DFT results

DD-PBE0 on HSE06 geometries gives the germanium-vacancy pair (Ge_Al–V_O) in α-aluminum(III) oxide (R3̄c) (charge -2, spin 1/2, about C1 symmetry, nucleus: Ge with 2 O at 2.13 to 2.41 Å and 2 Al at 2.34 to 2.36 Å, part of the defect and with the most spin) (remark: the sign means little, as η is near 1) a quadrupole coupling eQVzz/h of ⁷³Ge of 205 MHz. r2SCAN on HSE06 geometries predicts that the germanium-nitrogen pair (Ge_Si–N_O) in alpha-quartz silicon(IV) oxide (P3₂21) (charge 0, spin 1/2, about C1 symmetry, nucleus: Ge with 3 O at 1.73 Å and 1 N at 1.80 Å, part of the defect, 1.8 Å from the atom with the most spin) has a quadrupole coupling eQVzz/h of ⁷³Ge of 21.6 MHz and a net spin on the atom (in its Voronoi cell) of 0.000 electrons. PBEsol on HSE06 geometries gives the vacancy-hydrogen pair (V_Ge–Hᵢ) in argutite (germanium(IV) oxide) (charge -2, spin 1/2, about Cs symmetry, nucleus: Ge with 6 O at 1.78 to 1.95 Å, 3.37 Å from the atom with the most spin, mean of 2 alike) a quadrupole coupling eQVzz/h of ⁷³Ge of 39.8 MHz and a net spin on the atom (in its Voronoi cell) of -0.001 electrons. r2SCAN on HSE06 geometries predicts that aluminum-site germanium in w-aluminium nitride (charge 0, spin 1/2, about Cs symmetry, nucleus: Ge with 4 N at 1.97 to 2.00 Å, part of the defect and with the most spin) (remark: this charge is never the stable one) has a quadrupole coupling eQVzz/h of ⁷³Ge of 15.9 MHz and a net spin on the atom (in its Voronoi cell) of 0.270 electrons.